Simulation summary

Within r2SCAN+rVV10 with HSE06 band edges, a Rh-on-Al substitution in Al$_{2}$SbAs (P$\bar{4}$m2) (alloy with an ordered atomic arrangement) (remark: spin-orbit coupling matters here, and is left out; less sure for a partly filled d or f shell; a charge may not be stable) is found to have a transition level above valence band (+2/+1) of 0.01 eV and a transition level below conduction band (+2/+1) of 1.32 eV.

Within r2SCAN with HSE06 band edges, a Rh-on-Mg substitution in MgZn$_{3}$Se$_{4}$ (P$\bar{4}$3m) (alloy with an ordered atomic arrangement) (remark: less sure for a partly filled d or f shell; a charge may not be stable; the host's gap may be too narrow) is found to have a transition level above valence band (+2/+1) of 0.28 eV and a transition level below conduction band (+2/+1) of 2.36 eV.

A Sr-on-B substitution in Al$_{7}$BN$_{8}$ (Cm) (alloy with an ordered atomic arrangement) was studied in DD-RSH-CAM (remark: this method missed its lab check), where its transition level above valence band (+2/+1) equals 0.48 eV and its transition level below conduction band (+2/+1) equals 5.42 eV.

Within HSE06, Ca on Ga's site in beta-Ga2O3 (C2/m) (on the Ga site with 6 O neighbours at a mean 2.00 Å, net spin 1 μB at charge 0 and 0 μB at charge -1) is found to have a transition level above valence band (0/-1) of 0.77 eV and a transition level below conduction band (0/-1) of 3.44 eV.

Within HSE06, a Sr-on-Hf substitution in HfZrO$_{4}$ (hafnium zirconate) (P$\bar{1}$) (alloy with an ordered atomic arrangement) (remark: a charge may not be stable; the host's gap may be too narrow) is found to have a transition level above valence band (0/-2) of 1.27 eV and a transition level below conduction band (0/-2) of 4.18 eV.

A Be-on-Si substitution adjacent to a S-on-C substitution in 4H-carborundum (lowest formation energy configuration for each q) was studied in HSEsol (remark: not checked against measurements), where its transition level above valence band (+1/0) equals 0.07 eV, its pressure coefficient of the transition level's height above the valence band (+1/0) equals -3 meV/GPa and its pressure coefficient of the transition level's depth below the conduction band (+1/0) equals 5 meV/GPa.

Within DD-RSH-CAM, an interstitial Zn atom in orthorhombic antimony(III) sulfide (remark: a lower state may be missing; this method missed its lab check) is found to have a transition level above valence band (+2/0) of 1.12 eV and a transition level below conduction band (+2/0) of 0.69 eV.

Within HSE06, an interstitial W atom in Mg$_{3}$CdTe$_{4}$ (P$\bar{4}$3m) (alloy with an ordered atomic arrangement) (remark: a lower state may be missing; spin-orbit coupling matters here, and is left out; less sure for a partly filled d or f shell; a charge may not be stable; the host's gap may be too narrow; this method missed its lab check) is found to have a transition level above valence band (+2/+1) of 1.48 eV, a transition level below conduction band (+2/+1) of 1.27 eV, a transition level above valence band (+1/0) of 1.71 eV and a transition level below conduction band (+1/0) of 1.04 eV.

Within HSE06, a Pt-on-Ge substitution in alpha-quartz germanium oxide (remark: not converged with the cell's size; spin-orbit coupling matters here, and is left out; less sure for a partly filled d or f shell; a charge may not be stable; the carriers may be the host's own; the host's gap may be too narrow) is found to have a transition level above valence band (+4/+3) of 0.15 eV and a transition level below conduction band (+4/+3) of 5.43 eV.

Within r2SCAN, a Ti vacancy in rutile titanium(IV) oxide (P4$_{2}$/mnm) (net magnetization 1 μB (q = -1), 0 μB (q = -2), metastable geometry for q = -2) (remark: one charge is never the lowest (negative U); depends on the cell's size; this method missed its lab check) is found to have a transition level above valence band (-1/-2) of 0.88 eV and a transition level below conduction band (-1/-2) of 1.34 eV.

A Na substitutional in cubic diamond (carbon) (net magnetization 2 μB (q = +1), 3 μB (q = 0), metastable geometry for q = +1) was studied in r2SCAN (remark: may be a broken-symmetry spin state; this method missed its lab check), where its transition level above valence band (+1/0) equals 0.97 eV and its transition level below conduction band (+1/0) equals 3.39 eV.

Within HISS, a C-on-Si substitution adjacent to an interstitial F atom in α-quartz silicon(IV) oxide (overall spin moment 1 μB when the defect charge is -2, 0 μB when it is -3) (remark: it has rearranged away from the named sites; the pair isn't bound at some charges; an unsure charge correction; this method missed its lab check) is found to have a transition level above valence band (-2/-3) of 8.13 eV and a transition level below conduction band (-2/-3) of 0.85 eV.

Within r2SCAN, a Ge-on-Si substitution in sinoite (disilicon dinitride oxide) (overall spin moment 1 μB when the defect charge is -1, 0 μB when it is -2) (remark: one charge is never the lowest (negative U); it has rearranged away from the named sites; the same atoms are lower as another defect; this method missed its lab check) is found to have a transition level above valence band (-1/-2) of 4.27 eV and a transition level below conduction band (-1/-2) of 1.35 eV.

Within HSE06, a N-on-O substitution adjacent to an Al vacancy in rhombohedral lanthanum aluminum oxide (R$\bar{3}$c) (lowest formation energy configuration for each q) (remark: not checked against measurements) is found to have a transition level above valence band (+2/+1) of 1.74 eV.

Within HSE06, a H-on-Sb substitution in Al$_{4}$Sb$_{3}$As (P$\bar{4}$3m) (alloy with an ordered atomic arrangement) (remark: spin-orbit coupling matters here, and is left out; a charge may not be stable) is found to have a transition level above valence band (0/-2) of 1.22 eV and a transition level below conduction band (0/-2) of 0.20 eV.

Within r2SCAN+rVV10 on r2SCAN geometries, an extra Ti atom in porous organosilicate dielectric (SiCOH) with 2 CH3 : 3 Si (most stable site in each amorphous cell, cell-averaged) (remark: not checked against measurements; the glass is a bond-switching model) is found to have a transition level above valence band (+2/+1) of 2.52 eV and a transition level above valence band (+1/0) of 3.60 eV.

A Pd-on-Li substitution in trigonal lithium metaniobate was studied in DD-RSH-CAM (remark: less sure for a partly filled d or f shell), where its transition level above valence band (+3/+1) equals 2.83 eV, its transition level below conduction band (+3/+1) equals 3.37 eV, its transition level above valence band (+1/0) equals 4.29 eV, its transition level below conduction band (+1/0) equals 1.90 eV, its transition level above valence band (0/-1) equals 4.93 eV and its transition level below conduction band (0/-1) equals 1.27 eV.

Within G0W0 from r2SCAN + r2SCAN relaxation energies, an Ir-on-Bi substitution in Aurivillius-phase strontium bismuth tantalum oxide (Cmc2$_{1}$) (remark: spin-orbit coupling matters here, and is left out; less sure for a partly filled d or f shell; an unsure finite-size correction; the carriers may be the host's own; a charge may not be stable; the host's gap is unsure; not converged with the cell's size; not checked against measurements) is found to have a transition level above valence band (+6/+4) of 0.67 eV.

When Y3Al5O12 (garnet, Ia-3d) is measured, the defect level above the valence band is 2.4 eV (for Ce, deep donor (0/+), Ce3+/Ce4+, on Y site, photoconductivity onset) and the defect level above the valence band is 2.4 eV (for Ce, deep donor (0/+), Ce3+/Ce4+, Y site, photoconductivity onset). A Ce-on-Y substitution in YAG (yttrium aluminium garnet) was studied in HSE06 (remark: less sure for a partly filled d or f shell; the host's gap may be too narrow; not checked against measurements), where its transition level above valence band (+1/0) equals 3.06 eV and its transition level below conduction band (+1/0) equals 3.22 eV.

B on Ga's site next to Ca on Ga's site in wurtzite GaN (P63mc) (net spin 1 μB at charge 0 and 0 μB at charge -1) was studied in DD-r2SCAN, where its transition level above valence band (0/-1) equals 1.37 eV and its transition level below conduction band (0/-1) equals 2.33 eV.

Within DD-PBE0 on r2SCAN geometries, an extra Sr atom in amorphous Si2N2O (mean over cells' lowest sites) (remark: not checked against measurements; a learned potential made the glass; the guest binds to a flaw of the glass in some cells) is found to have a transition level above valence band (+2/0) of 3.04 eV.

Within HISS, a Tc-on-Zr substitution in m-zirconium oxide (net magnetization 2 μB (q = -3), 1 μB (q = -4), metastable geometry for q = -3) (remark: one charge is never the lowest (negative U); this method missed its lab check) is found to have a transition level above valence band (-3/-4) of 5.69 eV and a transition level below conduction band (-3/-4) of 0.45 eV.

Within r2SCAN, a N-on-O substitution adjacent to a Sc-on-Hf substitution in polar orthorhombic hafnium dioxide (Pca2$_{1}$) (lowest formation energy configuration for each q) (remark: not checked against measurements) is found to have a transition level above valence band (+3/+2) of 0.71 eV, a pressure coefficient of the transition level's height above the valence band (+3/+2) of -20 meV/GPa and a pressure coefficient of the transition level's depth below the conduction band (+3/+2) of 31 meV/GPa.

an adatom of Al on free-standing monolayer SnS (puckered) was studied in r2SCAN+rVV10+SOC (remark: the same atoms are lower as another defect; an unsure charge correction; such values missed their lab check), where its transition level above valence band (-1/-2) equals 2.22 eV, its transition level below conduction band (-1/-2) equals -0.43 eV and its transition level relative to the vacuum level (-1/-2) equals -2.74 eV.

A Cr-on-Ge substitution in Ge$_{4}$SeS$_{3}$ (P$\bar{1}$) (chemically ordered alloy, 2i lattice site, coordination shell of 2 S and 1 Se with mean radius 2.48 Å) was studied in r2SCAN+rVV10 with HSE06 band edges (remark: less sure for a partly filled d or f shell; this method missed its lab check), where its transition level above valence band (+1/0) equals 0.30 eV, its transition level below conduction band (+1/0) equals 1.32 eV, its transition level above valence band (0/-1) equals 1.25 eV and its transition level below conduction band (0/-1) equals 0.37 eV.

Within HISS, a Zn-on-Al substitution adjacent to an interstitial H atom in α-aluminium oxide (net magnetization 0 μB (q = 0), 1 μB (q = -1), metastable geometry for q = 0) (remark: one charge is never the lowest (negative U); this method missed its lab check) is found to have a transition level above valence band (0/-1) of 7.10 eV and a transition level below conduction band (0/-1) of 2.34 eV.

Within DD-RSH-CAM, a P-on-Zn substitution in MgZnSe$_{2}$ (P$\bar{4}$m2) (alloy with an ordered atomic arrangement) is found to have a transition level above valence band (+1/0) of 2.17 eV, a transition level below conduction band (+1/0) of 1.58 eV, a transition level above valence band (0/-1) of 2.76 eV, a transition level below conduction band (0/-1) of 0.99 eV, a transition level above valence band (-1/-2) of 3.28 eV and a transition level below conduction band (-1/-2) of 0.47 eV.

A Sr-on-Bi substitution in BiSbTe$_{3}$ (P2/m) (alloy with an ordered atomic arrangement) was studied in r2SCAN+rVV10 with HSE06 band edges + a hydrogenic model with r2SCAN's band mass (remark: an unsure finite-size correction; spin-orbit coupling matters here, and is left out; this method missed its lab check), where its transition level above valence band (0/-1) equals 0.00 eV and its transition level below conduction band (0/-1) equals 0.60 eV.

Within DD-RSH-CAM, an interstitial Ta atom in zircon-type ZrSiO$_{4}$ (remark: a lower state may be missing; spin-orbit coupling matters here, and is left out; less sure for a partly filled d or f shell; the carriers may be the host's own; a charge may not be stable; this method missed its lab check) is found to have a transition level above valence band (-2/-3) of 7.20 eV and a transition level below conduction band (-2/-3) of 0.80 eV.

A S-on-As substitution adjacent to a Ga vacancy in GaAs (gallium monoarsenide) (overall spin moment 2 μB when the defect charge is 0, 1 μB when it is -1) was studied in DD-r2SCAN (remark: the spin is unsure), where its transition level above valence band (0/-1) equals 0.22 eV and its transition level below conduction band (0/-1) equals 1.13 eV.

B on Se's site in MgZn7Se8 (F-43m) (an ordered alloy, on the 16e site with 4 Zn neighbours at a mean 2.47 Å) was studied in HSE06 (remark: a charge may not be stable; the host's gap may be too narrow), where its transition level above valence band (+1/0) equals 1.03 eV, its transition level below conduction band (+1/0) equals 1.47 eV, its transition level above valence band (0/-1) equals 1.19 eV and its transition level below conduction band (0/-1) equals 1.31 eV.

Within HSE06, S-substitutional Pt in freestanding ML 1T-SnS$_{2}$ (remark: such values missed their lab check) is found to have a transition level above valence band (0/-1) of 2.85 eV, a transition level below conduction band (0/-1) of -0.32 eV, a transition level relative to the vacuum level (0/-1) of -4.60 eV, a transition level above valence band (+2/0) of 0.74 eV, a transition level below conduction band (+2/0) of 1.78 eV and a transition level relative to the vacuum level (+2/0) of -6.70 eV.